[r2SCAN+D3(BJ)] Sn3S3Se2Te (R3) (remark: without LO-TO splitting): highest-frequency Γ mode without LO–TO splitting = 308 cm-1
[HSE12s] MgCaSi (F-43m): electron effective mass = 0.33 m_0
[DFT-PBEsol] HfFeGa5 (P4/mmm): elastic stiffness coefficient c33 = 207.8 GPa, elastic stiffness coefficient c44 = 65.82 GPa, Poisson's ratio (Voigt–Reuss–Hill average) = 0.283, longitudinal wave velocity of the polycrystalline aggregate = 4.813 km s⁻¹, speed of sound (shear waves, polycrystal) = 2.647 km s⁻¹, Debye temperature from elastic wave velocities = 352.1 K
[DFT-r2SCAN] ZnCo2Nb (Fm-3m): cell volume per atom = 13 Å^3/atom
[DFT-PBEsol] Gd2BiO2 (I4/mmm), -2% biaxial strain in the (001) plane: softest optical mode frequency at q = 0 (negative if unstable) = 61.74 cm-1
[DFT-PBEsol] In2Zn4YLaMg2 (C222): electronic DOS in a window of about ±0.4 eV centered on the Fermi energy = 0.530 states/eV per atom, shear modulus (VRH average) = 34.48 GPa, VRH Young's modulus = 88.23 GPa, highest Γ-point phonon frequency of the simulation cell = 270.1 cm-1, mixing enthalpy with respect to I-4m2 MgLaZn2In and I-4m2 MgYZn2In = 1.856 meV per atom, Poisson's ratio (Voigt–Reuss–Hill average) = 0.280
[DFT-PBEsol] CoRuLaB2 (I-4m2): ΔHf = -0.5 eV per atom
[HSE03] Mo2Nb2CN2 (Imm2): electronic DOS in a window of about ±0.2 eV centered on the Fermi energy = 0.354 states/eV per atom
[DFT-r2SCAN] ScLa3O6 (R-3): cell volume per atom = 17 Å^3/atom
[rSCAN] WTa3 (P4/mmm): cell volume per atom = 17 Å^3/atom
[HISS+SOC] Cd3HgZn2Te6 (P3m1): bulk modulus B0 = 45 GPa
[SevenNet-0 (machine-learned potential)] ordered Cs0.5K0.5S (Imm2): softest optical mode frequency at q = 0 (negative if unstable) = 69.98 cm-1
[DFT-PBEsol] CaBa2B2Se5S (P1): hole effective mass mh* harmonically averaged over directions = 0.592 m_0, shear modulus (VRH average) = 14.12 GPa, VRH Young's modulus = 37.61 GPa, highest Γ-point phonon frequency of the simulation cell = 814.9 cm-1, mixing enthalpy with respect to C2/m Ba2CaB2S6 and C2/m Ba2CaB2Se6 = 1.359 meV per atom, Poisson's ratio (Voigt–Reuss–Hill average) = 0.332
[DFT-PBEsol] Ca2PtSe (P4/mmm): elastic stiffness coefficient c33 = 123.1 GPa, elastic stiffness coefficient c44 = 18.49 GPa, Poisson's ratio (Voigt–Reuss–Hill average) = 0.281, longitudinal wave velocity of the polycrystalline aggregate = 3.933 km s⁻¹, speed of sound (shear waves, polycrystal) = 2.170 km s⁻¹, Debye temperature from elastic wave velocities = 247.8 K
[DFT-r2SCAN] NiPtCo2 (I4/mmm), ε_biax = -3% in the (100) plane, all other strains zero: electronic DOS in a window of about ±0.2 eV centered on the Fermi energy = 0.712 states/eV per atom, Fermi-surface average of vF = 4.324 10⁵ m/s, spin polarisation of the electronic states near the Fermi level = -63.06 %, largest local spin magnetic moment μ_spin = 2.002 μ_B, strain energy per atom = 35.70 meV per atom, average in-plane stress (tensile positive) = -17.07 GPa
[DFT-PBEsol] PbLaSOCl (Pm): electron effective mass = 0.99 m_0
[TM] Mo5Lu (P4/mmm): electronic DOS in a window of about ±0.2 eV centered on the Fermi energy = 0.760 states/eV per atom
[r2SCAN+D4] Cu2SiS3 (Imm2): cell volume per atom = 17 Å^3/atom
[PET-OMAD-S (machine-learned potential)] Pd3Pt (P-6m2): ΔHf = 0.0 eV per atom
[DFT-r2SCAN] WKCs2F6 (Fm-3m): electronic DOS in a window of about ±0.2 eV centered on the Fermi energy = 1.632 states/eV per atom
[DFT-PBEsol] ordered Mg0.5Hg0.5S0.25Se0.75 (P3m1) (remark: without LO-TO splitting): highest-frequency Γ mode without LO–TO splitting = 340 cm-1
[DFT-r2SCAN] ZrTaSi (I4/mmm): calculated band gap = 0.0 eV
[PBEsol+SOC] Ni2Fe3 (C2/m): magnetic moment per atom = 1.7 μ_B/atom; vs experimental value: Fe0.6Ni0.4 (alloy, Fm-3m): saturation moment per atom 1.82 μB
[DFT-PBEsol] TiTaZrSi6 (P2): intrinsic resistivity at 300 K = 14 μΩ·cm